According to DFT (r2SCAN), an O vacancy holding one H (charge 0; as H on metal; the missing O was bonded to 3 In; nearest metals In at 2.1 Å, In at 2.2 Å, In at 2.3 Å, Ga at 3.0 Å and Zn at 3.4 Å) in amorphous mixed oxide of indium, gallium and zinc in the atomic proportions 4:2:3 (remark: not checked against measurements; a learned potential made the glass; it may ionize in a larger cell; this form is never the stable one in HSE06) has a root-mean-square width of the entire electron spin resonance spectrum arising from indium, gallium and hydrogen hyperfine interactions of 577.3 mT, an rms EPR linewidth ΔB_rms (whole pattern, In, Ga and H hyperfine structure, top-contributing nucleus left out) of 28.8 mT and a fractional spin participation ratio in a supercell of approximately 170 atoms of 0.044.